Relaxed structures from a DFT study of interstitial H near the interface of GeO2 on Ge(110)

They can include metastable forms and reference structures, such as a clean host or a free molecule. Learned potentials proposed many of the starting structures, and made any amorphous part.

A periodic cell (Ge127H5O71, charge -1), relaxed in r2SCAN:
203
Lattice="11.3532 0 0 0 12.0419 0 -0.2367 0.3268 27.2834" pbc="T T T"
O 5.581 8.058 0.027
Ge 8.462 6.118 0.74
Ge 2.785 10.136 0.702
Ge 1.433 0.187 0.826
Ge 2.663 6.175 0.79
Ge 2.894 2.125 0.948
Ge 7.269 3.944 0.854
Ge 1.4 4.054 0.914
Ge 8.402 10.141 0.919
Ge 8.63 1.904 1.02
Ge 7.061 8.119 1.034
Ge 1.282 8.19 1.024
Ge 6.997 0.099 1.086
Ge 4.267 6.106 2.75
Ge 5.733 4.092 2.822
Ge 9.903 6.121 2.818
Ge 4.207 10.095 2.808
Ge 0.059 0.05 2.893
Ge 0.002 4.13 2.929
Ge 9.878 10.144 2.892
Ge 5.585 0.077 3.016
Ge 4.254 2.125 2.952
Ge 10.026 2.074 2.981
Ge 5.673 8.108 3.016
Ge 11.294 8.15 3.034
Ge 2.867 6.102 4.822
Ge 1.452 0.067 4.901
Ge 7.073 0.091 4.944
Ge 2.824 2.119 4.926
Ge 8.509 2.097 4.9
Ge 1.417 4.128 4.927
Ge 7.095 4.115 4.864
Ge 8.513 6.118 4.872
Ge 2.845 10.098 4.858
Ge 8.502 10.143 4.92
Ge 1.427 8.099 4.953
Ge 7.094 8.122 4.998
Ge 0 0.089 6.884
Ge 5.66 0.102 6.92
Ge 4.243 2.112 6.919
Ge 9.942 2.104 6.884
Ge -0.005 4.124 6.926
Ge 5.681 4.111 6.868
Ge 4.266 6.116 6.861
Ge 9.923 6.116 6.903
Ge -0.007 8.113 6.929
Ge 4.264 10.117 6.868
Ge 9.931 10.123 6.905
Ge 5.684 8.118 6.993
Ge 2.811 2.112 8.912
Ge 8.53 2.11 8.874
Ge 1.407 4.134 8.941
Ge 7.111 4.113 8.857
Ge 2.838 6.127 8.87
Ge 8.527 6.121 8.937
Ge 1.407 8.112 8.913
Ge 2.823 10.121 8.851
Ge 8.516 10.124 8.916
Ge 1.406 12.133 8.893
Ge 7.112 12.144 8.877
Ge 7.101 8.111 9.003
Ge 5.651 4.119 10.811
Ge 4.285 10.11 10.811
Ge 5.664 12.133 10.829
Ge 4.248 2.106 10.891
Ge 9.953 2.139 10.863
Ge 4.245 6.113 10.886
Ge 0.021 8.125 10.933
Ge 9.943 10.111 10.905
Ge -0.012 12.141 10.9
Ge -0.007 4.152 10.96
Ge 9.898 6.144 10.997
Ge 5.686 8.111 11.028
Ge 7.194 12.122 12.713
Ge 8.452 2.154 12.775
Ge 6.985 4.142 12.832
Ge 2.96 10.161 12.826
Ge 2.821 2.107 12.892
Ge 2.838 6.098 12.906
Ge 1.526 8.159 12.877
Ge 8.549 10.087 12.915
Ge 1.463 12.103 12.856
Ge 1.38 4.094 12.995
Ge 8.436 6.131 13.029
Ge 7.02 8.163 13.15
Ge 5.864 0.286 14.682
Ge 9.83 1.964 14.75
Ge 5.564 4.196 14.846
Ge 0.063 8.098 14.816
Ge -0.036 12.075 14.782
Ge 4.271 2.094 14.864
Ge 9.973 10.051 14.896
Ge 4.361 10.4 14.85
Ge 11.209 3.969 14.971
Ge 10.01 6.109 14.956
Ge 4.171 6.232 14.973
Ge 5.496 8.271 15.241
O 7.053 4.182 15.866
O 2.97 10.77 15.898
O 6.965 0.453 16.107
H 9.09 10 16.141
O 0.784 0.323 16.339
O 3.335 1.66 16.324
O 2.993 6.15 16.321
O 0.911 8.184 16.387
O 0.787 3.801 16.486
O 9.312 6.545 16.549
Ge 8.442 1.292 16.628
Ge 2.481 12.226 16.727
O 6.047 8.12 16.944
H 6.269 11.453 17.187
Ge 2.092 7.293 17.289
O 5.541 10.855 17.466
Ge 7.085 3.936 17.598
O 9.151 12.056 17.625
O 8.035 2.501 17.855
Ge 0.192 3.516 18.105
O 5.442 3.71 18.082
O 3.059 8.506 18.076
Ge 9.29 5.982 18.198
Ge 6.034 9.363 18.212
O 10.966 1.916 18.299
O 2.664 12.027 18.429
O 7.687 5.32 18.45
O 1.303 6.369 18.543
O 10.326 4.651 18.584
O 7.669 9.34 18.833
Ge 10.123 0.557 18.976
O 1.544 3.626 19.187
O 9.532 7.278 19.34
O -0.068 11.37 19.402
O 3.776 5.3 19.596
Ge 4.853 3.935 19.712
Ge 2.039 5.223 19.654
O 5.046 9.251 19.655
Ge 3.348 8.916 19.763
Ge 1.624 11.612 19.762
O 4.122 2.405 20.014
Ge 8.215 8.201 20.044
O 9.015 0.878 20.259
O 6.877 7.139 20.414
O 2.248 10.112 20.388
O 6.134 4.341 20.837
O 1.749 0.897 20.883
O 3.185 7.642 20.934
Ge 3.275 1.629 21.323
O 1.43 5.519 21.25
O 8.712 9.092 21.457
Ge 6.644 5.853 21.561
O 4.278 0.261 21.713
Ge 8.68 1.475 21.851
O 8.924 3.19 21.971
Ge 1.998 6.975 22.019
O 6.994 1.154 22.104
O 0.6 7.986 22.234
O 6.218 10.412 22.237
O 2.884 2.9 22.439
O 8.118 5.676 22.504
O 5.345 6.399 22.605
Ge 5.752 12.066 22.61
Ge 7.65 9.566 22.785
O 9.894 0.915 22.966
O -0.002 10.558 23.107
Ge 8.709 4.25 23.342
O 2.72 6.505 23.541
O 7.254 8.16 23.706
Ge 0.272 8.941 23.651
O 8.511 10.704 23.757
Ge 10.058 11.483 23.847
Ge 5.76 7.322 24.035
Ge 3.063 3.087 24.171
O 10.22 4.593 24.172
O 5.305 0.352 24.253
O 4.611 3.895 24.29
O 7.471 3.7 24.465
O 10.176 8.355 24.476
O 4.54 8.443 24.607
H 3.804 1.03 24.801
O 1.816 4.176 24.765
O 1.61 8.755 24.796
O 2.984 1.55 24.978
O 0.042 2.143 25.045
Ge 2.103 7.069 25.067
Ge 0.122 3.891 25.201
Ge 6.011 4.407 25.162
O 6.164 6.147 25.265
O 0.509 6.357 25.497
O 10.48 11.642 25.523
Ge 6.698 12.216 25.505
O 6.39 10.36 25.672
Ge 10.494 7.412 25.922
Ge 4.941 9.493 26.002
Ge 10.898 1.097 26.368
O 3.144 6.697 26.409
O 9.13 6.487 26.461
O 3.483 10.354 26.472
O 5.864 3.914 26.824
O 9.394 1.861 26.883
O -0.103 4.164 26.934
O 5.638 0.571 27.013
H 9.073 10.473 26.982
H 3.634 2.48 27.072
O 10.975 8.505 27.199

A periodic cell (Ge127H5O71, charge -1), relaxed in r2SCAN:
203
Lattice="11.3532 0 0 0 12.0419 0 -0.2367 0.3268 27.2834" pbc="T T T"
Ge 2.589 10.126 0.72
Ge 1.275 0.223 0.797
Ge 2.606 6.104 0.788
Ge 8.356 10.134 0.836
Ge 7.155 3.998 0.947
Ge 8.338 6.151 0.872
Ge 7.085 0.158 1.015
Ge 8.612 2.02 1.035
Ge 1.188 8.123 0.973
Ge 2.768 2.11 1.108
Ge 1.303 4.046 1.104
Ge 6.946 8.157 1.052
Ge 4.188 6.107 2.768
Ge 4.091 10.123 2.792
Ge 5.564 0.056 2.915
Ge 11.316 0.067 2.891
Ge 5.658 4.103 2.905
Ge 9.823 6.152 2.898
Ge 9.811 10.138 2.853
Ge 4.241 2.099 3.016
Ge 9.973 2.113 3.018
Ge 5.556 8.141 3.022
Ge 11.251 8.149 3.022
Ge 11.269 4.17 3.069
Ge 2.817 6.125 4.848
Ge 1.374 0.076 4.902
Ge 7.016 0.076 4.897
Ge 8.437 2.094 4.914
Ge 7.041 4.123 4.916
Ge 8.433 6.141 4.924
Ge 2.782 10.124 4.873
Ge 8.45 10.138 4.898
Ge 2.769 2.111 4.956
Ge 1.387 4.144 4.997
Ge 1.371 8.118 4.957
Ge 7.011 8.142 4.995
Ge -0.058 0.096 6.895
Ge 5.62 0.103 6.899
Ge 4.199 2.109 6.937
Ge 9.887 2.108 6.896
Ge 5.627 4.117 6.903
Ge 4.223 6.132 6.88
Ge 9.878 6.131 6.925
Ge -0.047 8.124 6.941
Ge 4.21 10.131 6.879
Ge 9.883 10.125 6.893
Ge -0.056 4.128 6.96
Ge 5.633 8.137 7.005
Ge 7.079 0.106 8.863
Ge 2.77 2.111 8.921
Ge 8.494 2.114 8.896
Ge 7.077 4.119 8.875
Ge 2.801 6.133 8.886
Ge 1.373 8.121 8.925
Ge 2.784 10.134 8.869
Ge 8.485 10.13 8.913
Ge 1.362 12.138 8.901
Ge 1.372 4.137 8.951
Ge 8.492 6.13 8.954
Ge 7.066 8.123 9.006
Ge 5.627 4.116 10.825
Ge 4.259 10.126 10.823
Ge 5.648 12.142 10.829
Ge 4.225 2.106 10.882
Ge 9.931 2.139 10.884
Ge 4.223 6.116 10.892
Ge -0.005 8.134 10.947
Ge 9.915 10.117 10.906
Ge -0.034 12.143 10.919
Ge -0.03 4.152 10.957
Ge 9.876 6.146 11.003
Ge 5.65 8.12 11.025
Ge 7.18 12.139 12.722
Ge 8.478 2.147 12.832
Ge 6.976 4.115 12.835
Ge 2.826 2.107 12.89
Ge 2.824 6.114 12.91
Ge 1.513 8.176 12.887
Ge 8.511 10.085 12.908
Ge 2.956 10.173 12.853
Ge 1.453 12.112 12.876
Ge 1.385 4.1 12.96
Ge 8.397 6.127 13.01
Ge 6.998 8.157 13.131
Ge 5.886 0.27 14.722
Ge 9.865 1.978 14.833
Ge 5.555 4.181 14.843
Ge 0.043 8.099 14.819
Ge -0.046 12.043 14.805
Ge 4.259 2.07 14.879
Ge -0.13 4.024 14.913
Ge 9.974 6.127 14.91
Ge 9.938 10.048 14.883
Ge 4.404 10.371 14.86
Ge 4.18 6.222 14.967
Ge 5.526 8.243 15.239
O 7.065 4.202 15.834
O 3.083 10.684 15.994
O 7.053 0.371 16.101
H 9.07 10.032 16.143
O 3.167 1.63 16.224
O 3.042 6.129 16.335
O 0.902 4.046 16.372
O 0.883 8.102 16.393
O 0.783 12.022 16.379
O 9.301 6.576 16.51
Ge 8.451 1.299 16.698
Ge 2.485 12.14 16.741
O 6.106 8.098 16.93
H 6.363 11.395 17.211
Ge 2.086 7.231 17.291
O 5.623 10.83 17.523
Ge 7.07 3.977 17.57
O 11.1 1.957 17.772
O 9.161 12.148 17.809
O 7.931 2.5 17.877
Ge 0.279 3.592 17.941
O 5.408 3.81 18.012
Ge 9.311 5.98 18.149
O 3.04 8.463 18.063
Ge 6.092 9.313 18.23
O 10.303 4.591 18.434
O 7.7 5.347 18.419
O 2.753 12.092 18.442
O 1.319 6.276 18.532
Ge 10.375 0.795 18.873
O 7.719 9.287 18.869
O 1.525 3.568 19.149
O 9.596 7.236 19.327
O 0.078 11.566 19.423
O 5.071 9.165 19.643
Ge 4.881 3.878 19.681
Ge 2.034 5.147 19.686
O 3.767 5.211 19.667
Ge 3.365 8.855 19.741
Ge 1.782 11.654 19.819
O 4.306 2.271 19.941
Ge 8.289 8.148 20.068
O 9.778 1.792 20.16
O 6.951 7.095 20.441
O 2.315 10.092 20.368
O 6.187 4.29 20.779
O 3.181 7.57 20.887
O 2.035 0.813 21.04
O 1.371 5.484 21.241
O 7.434 0.977 21.411
Ge 3.503 1.705 21.394
Ge 6.653 5.79 21.549
O 8.815 9.015 21.49
Ge 9.072 1.51 21.72
Ge 2.042 6.899 22.021
O 4.588 0.493 22.075
O 6.419 10.492 22.233
O 3.111 3.093 22.326
O 0.659 7.926 22.272
Ge 6.258 12.229 22.432
O 10.153 0.384 22.483
O 8.089 5.529 22.509
O 9.184 2.981 22.587
O 5.345 6.372 22.555
Ge 7.767 9.534 22.814
O 2.837 6.436 23.488
O 0.253 10.373 23.499
Ge 8.617 4.258 23.594
O 7.2 8.174 23.712
Ge 0.344 8.678 23.808
Ge 10.198 11.35 23.835
O 8.681 10.505 23.916
Ge 5.699 7.324 23.975
O 6.585 0.724 24.069
Ge 2.96 2.919 24.198
O 4.487 3.934 24.405
O 10.004 4.852 24.464
O 10.155 8.09 24.462
O 4.469 8.464 24.499
O 7.349 3.755 24.678
O 1.654 4.529 24.755
H 4.067 0.457 25.026
O -0.064 2.417 25.006
O 1.533 8.181 24.99
Ge 1.996 6.391 25.053
Ge 5.853 4.496 25.241
O 6.077 6.232 25.276
Ge 0.003 4.17 25.384
Ge 5.516 12.257 25.375
O 10.416 11.877 25.466
O 5.948 10.562 25.664
O 0.313 6.123 25.909
Ge 10.355 7.316 26.01
Ge 4.7 9.375 25.976
Ge 10.809 1.333 26.302
O 3.103 6.377 26.432
O 3.299 10.299 26.489
O 8.932 6.505 26.574
O 5.986 1.039 26.838
O 9.218 1.903 26.824
O 3.495 2.464 26.902
H 8.977 10.443 26.864
H 4.327 2.97 27.007
O 5.689 4.092 26.951
O -0.164 3.916 27.156
O 10.832 8.497 27.218
O 5.279 8.344 27.252

A periodic cell (Ge127H5O71, charge -1), relaxed in r2SCAN:
203
Lattice="11.3532 0 0 0 12.0419 0 -0.2367 0.3268 27.2834" pbc="T T T"
Ge 3.054 10.575 0.46
Ge 1.384 0.378 0.747
Ge 8.528 6.06 0.821
Ge 2.558 6.37 0.796
Ge 7.256 3.936 0.866
Ge 1.28 8.51 0.916
Ge 8.503 10.083 0.921
Ge 7.161 0.057 0.995
Ge 8.662 1.94 0.98
Ge 2.841 2.314 0.963
Ge 1.352 4.221 0.975
Ge 7.146 8.05 1.048
Ge 4.224 6.161 2.698
Ge 4.2 10.187 2.724
Ge 0.072 0.052 2.84
Ge 5.707 4.152 2.805
Ge 5.637 0.12 2.887
Ge 4.275 2.163 2.905
Ge 9.929 6.113 2.882
Ge 5.637 8.167 2.947
Ge 9.936 10.105 2.904
Ge 10.044 2.068 2.961
Ge -0.002 4.135 2.983
Ge -0.004 8.116 2.963
Ge 7.085 4.151 4.842
Ge 2.877 6.138 4.803
Ge 2.853 10.129 4.8
Ge 1.461 0.092 4.857
Ge 7.074 0.132 4.871
Ge 2.85 2.13 4.896
Ge 8.504 2.132 4.863
Ge 1.45 4.144 4.936
Ge 8.486 6.16 4.873
Ge 1.43 8.126 4.913
Ge 7.068 8.17 4.944
Ge 8.496 10.178 4.883
Ge 0 0.118 6.841
Ge 9.944 2.136 6.85
Ge 4.269 6.141 6.842
Ge 4.26 10.143 6.828
Ge 5.664 0.123 6.866
Ge 4.248 2.129 6.9
Ge 5.678 4.132 6.852
Ge 0.001 4.152 6.914
Ge 9.925 6.152 6.887
Ge 0.001 8.148 6.898
Ge 9.928 10.151 6.872
Ge 5.681 8.148 6.958
Ge 7.112 0.125 8.837
Ge 8.533 2.134 8.844
Ge 7.114 4.138 8.839
Ge 2.838 6.155 8.849
Ge 2.821 10.148 8.822
Ge 1.401 0.117 8.861
Ge 2.808 2.136 8.89
Ge 1.404 4.162 8.931
Ge 8.533 6.148 8.927
Ge 1.404 8.14 8.893
Ge 8.52 10.15 8.888
Ge 7.103 8.138 8.972
Ge 9.954 2.162 10.839
Ge 5.655 4.144 10.798
Ge 4.28 10.135 10.791
Ge 5.664 12.156 10.799
Ge 4.248 2.132 10.87
Ge 4.246 6.139 10.864
Ge 0.021 8.15 10.92
Ge 9.942 10.134 10.883
Ge -0.011 12.163 10.874
Ge -0.007 4.176 10.953
Ge 9.895 6.169 10.998
Ge 5.686 8.139 11.001
Ge 7.187 12.141 12.694
Ge 8.453 2.169 12.753
Ge 6.99 4.16 12.823
Ge 2.958 10.182 12.818
Ge 1.47 12.127 12.83
Ge 2.824 2.133 12.877
Ge 2.84 6.128 12.884
Ge 1.516 8.18 12.873
Ge 8.553 10.109 12.897
Ge 1.379 4.122 12.991
Ge 8.426 6.162 13.035
Ge 7.011 8.196 13.133
Ge 5.867 0.302 14.676
Ge 9.838 1.969 14.721
Ge 5.563 4.213 14.831
Ge 0.06 8.101 14.827
Ge -0.023 12.089 14.757
Ge 4.27 2.112 14.854
Ge 4.192 6.257 14.939
Ge 9.982 10.068 14.88
Ge 4.348 10.428 14.854
Ge 11.186 3.996 14.956
Ge 9.979 6.13 14.986
Ge 5.501 8.307 15.243
O 7.014 4.224 15.897
O 2.982 10.796 15.937
O 6.978 0.455 16.098
H 9.092 10.038 16.122
O 0.778 0.338 16.325
O 3.321 1.693 16.31
O 3.023 6.132 16.291
O 0.926 8.163 16.392
O 0.745 3.86 16.483
Ge 8.471 1.278 16.605
O 9.314 6.548 16.603
Ge 2.471 0.222 16.735
O 6.073 8.18 16.943
H 6.267 11.489 17.202
Ge 2.125 7.267 17.267
O 5.538 10.913 17.522
Ge 7.078 3.909 17.614
O 9.166 12.054 17.633
O 8.102 2.521 17.808
O 3.106 8.476 18.048
Ge 0.171 3.548 18.103
O 5.468 3.535 18.138
Ge 6.031 9.405 18.23
O 10.931 1.949 18.26
Ge 9.267 5.995 18.258
O 2.629 12.128 18.448
O 7.675 5.288 18.484
O 1.39 6.328 18.537
O 10.364 4.713 18.666
O 7.653 9.377 18.887
Ge 10.11 0.602 18.986
O 1.578 3.57 19.127
O 9.473 7.297 19.411
O -0.064 11.461 19.489
Ge 2.095 5.148 19.631
O 3.835 5.161 19.666
Ge 3.344 8.883 19.742
O 5.037 9.265 19.673
Ge 4.894 3.779 19.77
Ge 1.649 11.636 19.798
Ge 8.155 8.235 20.111
O 8.961 0.973 20.226
O 4.213 2.262 20.225
O 2.237 10.086 20.334
O 6.832 7.128 20.402
O 6.229 4.236 20.813
O 3.163 7.595 20.898
O 1.87 0.781 21.044
O 1.419 5.449 21.195
Ge 6.663 5.784 21.491
O 8.56 9.157 21.547
Ge 3.304 1.618 21.573
Ge 8.743 1.508 21.861
O 9.101 3.199 22.008
Ge 1.962 6.91 21.964
O 0.545 7.903 22.148
O 7.066 1.221 22.213
O 4.308 0.464 22.396
O 2.719 2.95 22.526
O 8.117 5.677 22.465
O 5.35 6.278 22.542
O 6.174 10.571 22.638
O 9.957 0.783 22.86
Ge 7.602 9.607 22.967
Ge 5.906 12.263 23.045
O -0.04 10.444 23.098
Ge 8.745 4.281 23.331
O 2.657 6.4 23.484
Ge 0.21 8.811 23.592
O 7.2 8.153 23.816
Ge 10.095 11.434 23.863
Ge 5.792 7.138 23.988
O 8.535 10.662 23.987
O 10.166 4.811 24.2
Ge 2.947 3.089 24.256
O 4.594 3.676 24.349
O 7.49 3.582 24.353
O 10.123 8.22 24.422
O 4.497 8.183 24.535
O 5.844 0.806 24.707
O 1.547 8.615 24.723
O 2.61 1.528 24.946
O -0.141 2.404 24.944
O 1.823 4.282 24.891
Ge 2.083 6.95 25.035
Ge 6.042 4.217 25.125
O 6.208 5.953 25.189
Ge 0.077 4.137 25.26
O 0.462 6.279 25.53
O 10.611 11.772 25.478
H 3.249 1.126 25.567
O 5.934 10.358 25.753
Ge 10.45 7.383 25.929
Ge 4.811 9.051 26.03
Ge 10.882 1.298 26.263
Ge 5.63 12.031 26.265
O 3.101 6.642 26.408
O 9.11 6.443 26.498
O 3.273 9.548 26.642
O 9.27 1.84 26.765
O 5.946 3.747 26.798
O 3.941 12.127 26.822
H 9.103 10.474 26.933
O -0.16 4.17 27.023
H 3.554 2.788 27.065
O 5.652 7.987 27.116
O 10.917 8.515 27.156

A periodic cell (Ge127H5O71, charge +1), relaxed in HSE06:
203
Lattice="11.3532 0 0 0 12.0419 0 -0.2367 0.3268 27.2834" pbc="T T T"
Ge 8.472 6.161 0.743
Ge 1.302 0.108 0.847
Ge 2.622 6.208 0.772
Ge 2.662 10.071 0.813
Ge 8.318 10.174 0.765
Ge 6.972 0.185 0.871
Ge 8.614 1.973 0.922
Ge 2.686 2.122 0.881
Ge 7.247 4.02 0.877
Ge 1.295 4.136 0.904
Ge 7.037 8.127 1.046
Ge 1.16 8.157 1.04
Ge 4.212 6.127 2.733
Ge 5.56 0.087 2.849
Ge 4.239 2.143 2.801
Ge 5.696 4.131 2.814
Ge 9.85 6.123 2.828
Ge 4.15 10.114 2.824
Ge 9.759 10.172 2.809
Ge 11.314 0.052 2.919
Ge 9.95 2.081 2.94
Ge 11.296 4.129 2.947
Ge 5.616 8.131 3.003
Ge 11.183 8.171 3.034
Ge 7.002 0.104 4.848
Ge 2.773 2.118 4.811
Ge 2.804 6.122 4.797
Ge 1.39 0.075 4.893
Ge 8.439 2.105 4.869
Ge 1.379 4.132 4.909
Ge 7.025 4.119 4.876
Ge 8.441 6.119 4.861
Ge 1.359 8.122 4.93
Ge 2.789 10.114 4.869
Ge 8.425 10.155 4.863
Ge 7.031 8.13 4.983
Ge 4.187 2.112 6.834
Ge 4.202 6.126 6.843
Ge 5.602 0.106 6.852
Ge 11.292 0.099 6.875
Ge 9.878 2.108 6.861
Ge -0.061 4.121 6.895
Ge 5.611 4.116 6.873
Ge 9.869 6.118 6.877
Ge 11.289 8.12 6.914
Ge 4.207 10.123 6.872
Ge 9.873 10.131 6.851
Ge 5.624 8.122 6.977
Ge 2.754 2.109 8.835
Ge 7.057 12.142 8.824
Ge 8.468 2.111 8.861
Ge 1.356 4.13 8.897
Ge 7.048 4.113 8.868
Ge 2.785 6.124 8.858
Ge 8.472 6.117 8.911
Ge 1.353 8.111 8.905
Ge 2.765 10.124 8.857
Ge 8.46 10.123 8.864
Ge 1.349 12.135 8.879
Ge 7.048 8.11 8.976
Ge 4.203 2.1 10.809
Ge 5.611 4.107 10.848
Ge 4.228 10.111 10.821
Ge 5.616 12.131 10.791
Ge 9.899 2.138 10.855
Ge -0.051 4.143 10.911
Ge 4.198 6.106 10.878
Ge -0.04 8.12 10.923
Ge 9.884 10.106 10.858
Ge -0.077 12.134 10.88
Ge 9.847 6.128 10.966
Ge 5.626 8.109 10.995
Ge 7.152 12.134 12.683
Ge 2.775 2.074 12.797
Ge 8.451 2.139 12.816
Ge 2.891 10.152 12.844
Ge 1.401 12.091 12.832
Ge 1.36 4.083 12.921
Ge 6.935 4.104 12.902
Ge 2.79 6.106 12.896
Ge 1.443 8.145 12.892
Ge 8.484 10.084 12.858
Ge 8.364 6.114 12.979
Ge 6.978 8.153 13.088
Ge 5.863 0.26 14.691
Ge 9.855 1.943 14.806
Ge 4.19 2.033 14.786
Ge -0.045 8.068 14.832
Ge 9.889 10.041 14.847
Ge 4.351 10.38 14.837
Ge -0.056 12.011 14.789
Ge 11.191 4.004 14.874
Ge 5.435 4.142 14.895
Ge 9.896 6.076 14.91
Ge 4.139 6.244 14.967
Ge 5.511 8.266 15.181
O 7.029 0.342 16.072
O 3.098 1.625 16.13
O 6.716 3.966 16.114
H 8.993 10.036 16.087
O 3.156 10.698 16.096
O 0.833 4.063 16.349
O 3.016 6.231 16.344
O 0.79 11.951 16.348
O 0.797 8.108 16.397
O 9.076 6.316 16.479
Ge 8.46 1.214 16.667
Ge 2.473 12.156 16.746
O 6.146 8.206 16.849
H 6.332 11.452 17.219
Ge 2.024 7.295 17.297
O 5.641 10.93 17.673
O 9.233 12.056 17.734
O 11.142 1.914 17.753
Ge 6.908 3.685 17.818
O 7.999 2.351 17.918
Ge 0.255 3.567 17.916
Ge 9.152 5.796 18.137
O 2.904 8.553 18.101
Ge 6.115 9.355 18.194
O 2.725 0.238 18.456
O 10.275 4.525 18.461
O 7.581 5.12 18.531
O 5.438 3.187 18.614
O 1.314 6.315 18.551
Ge 10.436 0.7 18.796
O 7.737 9.289 18.843
O 1.546 3.593 19.072
O 9.495 7.113 19.236
O 0.161 11.514 19.401
O 3.831 5.27 19.484
Ge 2.091 5.152 19.597
O 5.099 9.045 19.577
Ge 3.39 8.875 19.74
Ge 1.841 11.702 19.834
Ge 4.809 3.943 20.045
Ge 8.291 8.119 19.995
O 9.908 1.627 20.161
O 6.955 7.097 20.44
O 2.495 10.205 20.409
O 3.16 7.627 20.926
O 3.707 3.056 21.048
O 6.179 4.362 21.03
O 1.968 0.811 21.141
O 1.52 5.41 21.218
O 7.537 0.766 21.345
O 8.806 8.947 21.453
Ge 9.043 1.589 21.637
Ge 6.712 5.89 21.635
O 4.696 0.478 21.697
Ge 3.356 1.565 21.844
Ge 1.985 6.903 21.967
O 8.763 3.231 22.069
O 0.57 7.895 22.174
O 6.331 10.389 22.177
Ge 6.271 12.129 22.31
O 5.376 6.486 22.602
O 8.116 5.736 22.677
Ge 7.755 9.527 22.729
O 10.041 0.972 22.922
O 0.037 10.53 23.022
Ge 8.695 4.272 23.436
O 2.903 1.889 23.522
O 2.652 6.445 23.521
Ge 0.254 8.902 23.547
O 8.576 10.741 23.642
Ge 10.125 11.499 23.733
O 7.235 8.286 23.814
O 6.411 0.697 23.953
Ge 5.774 7.376 24.027
O 10.265 4.508 24.166
O 4.652 3.871 24.347
O 10.162 8.359 24.403
O 7.511 3.768 24.627
O 4.467 8.411 24.575
Ge 3.132 3.131 24.7
O 1.577 8.734 24.703
O 1.825 4.235 24.948
H 3.967 12.135 24.857
Ge 2.039 7.059 25.019
O 0.245 2.151 25.205
Ge 6.036 4.487 25.224
Ge 5.427 12.09 25.245
Ge 0.099 3.9 25.282
O 6.141 6.213 25.269
O 10.476 11.66 25.423
O 0.453 6.378 25.49
O 5.994 10.486 25.662
Ge 10.451 7.459 25.874
Ge 4.744 9.316 26.05
Ge 10.846 1.052 26.355
O 3.379 2.381 26.399
O 9.087 6.559 26.443
O 3.072 6.777 26.392
H 4.299 2.028 26.561
O 3.379 10.256 26.585
O 5.659 0.976 26.734
O 9.332 1.852 26.765
H 8.971 10.462 26.812
O 5.793 4.034 26.879
O 11.117 4.241 26.968
O 10.944 8.563 27.129
O 5.379 8.263 27.252
